{"formula": "Ge–O bond cleavage in GeF3-OGe(OH)3 (a cluster model of GeO2) by H2O2 in aqueous solution with the reagent's O–O bond left intact", "case": "3 extra explicit H2O, [etchant] = 1 M, associative pathway", "xc": "ωB97M-V/SMD//B3LYP-D4", "remark": "this method missed its lab check", "ΔG for forming the fifth intermediate, an adduct, from the separate reactants at 25 °C [kJ/mol]": -3.8, "free-energy change at 25 °C on going from the separated reactants to the sixth transition state (cleavage of the Ge-O bond) [kJ/mol]": 6.8, "relative free energy of the product complex (PC) at 25 °C, with the sum of the isolated reactants set to zero [kJ/mol]": -19.5}